1. c-Si, Ca_i center, charge +1, spin 1/2, about C3v symmetry, nucleus: Si with 4 Si at 2.36 Å, 7.07 Å from the atom with the most spin, mean of 3 alike: HSE06 (remark: probably depends on the cell's size; the isotropic part lacks core polarization) ²⁹Si isotropic hyperfine coupling constant -15.1 MHz, axial spin-dipolar term b of the ²⁹Si A-tensor (A∥ = a_iso + 2b) -0.13 MHz